Q: What does r²SCAN + Landauer transport give for Zn at the symmetric Σ9 (221)[1-10] tilt GB in Mo (bcc) (substituting for Mo, 1.12 solute atoms per nm²) (remark: this method missed its lab check on pure metals' clean boundaries; may not be converged)?
A: The added area-specific resistance vs. the undoped boundary is -0.029 fΩ m², the ASR (area-specific resistance) is 0.864 fΩ m², the average reflection probability R is 50.8 % and the G/A (Landauer) is 0.5882 ×10¹⁵ S/m².

Task: estimate the LAK + Landauer transport result for Si at the (10-12)[1-210] symmetric tilt grain boundary in hcp Ru (substituting for Ru, 5.84 solute atoms per nm²) (remark: the same calculation in r2SCAN missed its lab check on pure metals' clean boundaries; may not be converged).
Answer: added area-specific resistance vs. the undoped boundary 0.022 fΩ m², ASR (area-specific resistance) 0.572 fΩ m², average reflection probability R 50.0 % and G/A (Landauer) 0.8738 ×10¹⁵ S/m²

Q: What does PBEsol + Landauer transport give for Ag at the Σ27 (115)[1-10] symmetric tilt grain boundary in fcc Cu (substituting for Cu, 1.0 solute atoms per nm²) (remark: the same calculation in r2SCAN missed its lab check on pure metals' clean boundaries; may depend on the cell's size; may not be converged; the boundary changed form in its last relaxation)?
A: The added area-specific resistance vs. the undoped boundary is 0.005 fΩ m², the ASR (area-specific resistance) is 0.127 fΩ m², the average reflection probability R is 12.5 % and the G/A (Landauer) is 0.9908 ×10¹⁵ S/m².